3C-SiC (#216), copper at an interstitial site (Cuᵢ), q = +1, defect density 1×10²⁰ cm⁻³, without phonon-carrier scattering | PBEsol (partly with r2SCAN force constants) + T-matrix and Boltzmann transport (remark: the same calculation in r2SCAN missed its lab check on dopants that give free carriers; the defect's scattering is probably a little low; may not be converged in the phonon mesh) | κ_ph at 300 K for a 20 nm phonon-boundary scattering length 29.7 W/m·K | κ_ph at 300 K for a 100 nm phonon-boundary scattering length 64.6 W/m·K | κ_ph at 300 K for a 1000 nm phonon-boundary scattering length 105 W/m·K